Computed values

LAK on r²SCAN geometries predicts that an O atom (bonded to 2 In, 1 Ga and 1 Zn; 3.83 Å from the defect) at interstitial H (charge -1; as a hydroxyl; nearest metals Zn at 2.5 Å, Zn at 2.6 Å, Ga at 2.7 Å, Zn at 2.8 Å and Ga at 3.2 Å) in a-InGaZnO₄ (cooling rate 3 K/ps) (remark: such values missed their lab check; a learned potential made the glass; metals trap two of the electrons, and in HSE06 such forms are almost never as stable as charge +1; includes a lasting rearrangement of the glass; the sign means little, as η is near 1) has a ¹⁷O quadrupole coupling constant (C_Q) of 3.46 MHz.